Calculated properties

compound, system, method, remark, high-frequency dielectric constant perpendicular to the c axis, ε∞ (E ∥ c)
wz-GaN with a cation-site Cr concentration of 4.17%, "fully relaxed, single Ga46Cr2N48 SQS", hybrid DFT (HSE06), the same calculation in r2SCAN+rVV10 missed its lab check, 5.23, 5.35